Calculated properties

Task: estimate the HSE result for Se substituting for Br in H4CoO2Br2 [C2/m] (1 in 6).
Answer: calculated HOMO-LUMO gap 1.090 eV, total magnetic moment per cell 8 μB and largest on-site spin moment 2.668 μB

Q: What does r²SCAN give for the point defect Mo_Ti in ilmenite magnesium metatitanate (1 in 8) (remark: doubtful: the run may have ended in a false, metastable or unconverged electronic or spin state)?
A: The calculated HOMO-LUMO gap is 0.000 eV.

Task: estimate the r²SCAN+rVV10 result for the neutral point defect V_O (site 3 of 3) in Ruddlesden-Popper Sr3Mn2O7 (48-atom cell) (remark: not the ground state).
Answer: calculated HOMO-LUMO gap 0.000 eV

Q: What does LDA give for the point defect Mg_Mn in beta-Mn3Al9Si (1 in 6) (remark: doubtful: the moment doesn't fit the electron count, so bands are partly filled on this k-mesh)?
A: The calculated HOMO-LUMO gap is 0.000 eV.

Task: estimate the LAK result for the neutral point defect Ir_Mn in TiMnIrSn [F-43m, no. 216] (32-atom cell) (remark: doubtful: the cells may be in different spin or electronic states, so their differences needn't come from the stated change).
Answer: calculated HOMO-LUMO gap 0.000 eV

Task: estimate the HSE06+D3(BJ) result for the point defect S_I (next to 3 Mg) in Mg2VI6 [P-1, no. 2] (1 in 24).
Answer: calculated HOMO-LUMO gap 1.228 eV, total magnetic moment per cell 11 μB and largest on-site spin moment 2.792 μB

Task: estimate the DD-RSH-CAM result for the point defect Co_Ta in Zn3Ta2O8 [C2/c, no. 15] (1 in 4).
Answer: calculated HOMO-LUMO gap 3.560 eV, total magnetic moment per cell 2 μB and largest on-site spin moment 1.667 μB

Task: estimate the LDA result for the neutral point defect V_Sb (site 2 of 3) in In2Al2AsSb3 [Pm, no. 6] (32-atom cell).
Answer: calculated HOMO-LUMO gap 0.000 eV

Q: What does r²SCAN+D3(BJ) give for a neutral Se vacancy (site 4 of 8) in Hf2ZrTiSe8 [P3m1] (36-atom cell)?
A: The calculated HOMO-LUMO gap is 0.000 eV.

Task: estimate the DD-PBE0 result for the neutral point defect Fe_i in silicon dioxide (SiO2) [P1, no. 1] (48-atom cell).
Answer: calculated HOMO-LUMO gap 4.636 eV, total magnetic moment per cell 4 μB and largest on-site spin moment 3.794 μB

Q: What does TASK give for Bi substituting for Ca in orthorhombic CaTiO3 [Pnma] (25% Bi)?
A: The calculated HOMO-LUMO gap is 0.000 eV.

Task: estimate the GGA-PBEsol result for the point defect Ga_Pb (site 1 of 2) in Mg2Pb3S5 [C2/m, no. 12] (1 in 12).
Answer: calculated HOMO-LUMO gap 0.000 eV and calculated largest E_g near the Fermi energy 0.310 eV

Q: What does r²SCAN give for the point defect Bi_Te (next to 2 Cd and 2 Mg) in Mg3CdTe4 [P-4m2, no. 115] (1 in 16)?
A: The calculated HOMO-LUMO gap is 0.000 eV.

Q: What does HSE give for the point defect Ru_Co in Mn2CoAl [F-43m, no. 216] (1 in 8) (remark: doubtful: the moment doesn't fit the electron count, so bands are partly filled on this k-mesh)?
A: The calculated HOMO-LUMO gap is 0.000 eV, the total magnetic moment per cell is 64.25 μB and the largest on-site spin moment is 3.781 μB.

Q: What does PBEsol+SOC give for the point defect Pb_In (site 2 of 2) in In2Al4N5As [P3m1, no. 156] (1 in 8)?
A: The calculated HOMO-LUMO gap is 0.000 eV.

Q: What does r²SCAN0 give for the point defect Sb_Ge in MgAg2GeS4 [Pmn21, no. 31] (1 in 4)?
A: The calculated HOMO-LUMO gap is 1.711 eV, the total magnetic moment per cell is 1 μB and the largest on-site spin moment is 0.225 μB.